Calculated properties

Formula; Case; Method; Remark; Adsorption energy before reaction (negative if bound) [eV]; Reaction energy (from the separated reactants to the product) [eV]
Si0.5Ge0.5(100)-(2×1), with one H on each dimer atom; "etch step (*Ge)2Ge(OH)2 + H2O(g) → (*Ge)Ge(OH)3 + *GeH (H2O breaking the Ge-Ge back bond; once the site has reacted with 1 H2O), 1.22 nm² cell"; ωB97M-V//r2SCAN+rVV10; "not checked against measurements; one random arrangement of the alloy"; -0.47; 0.12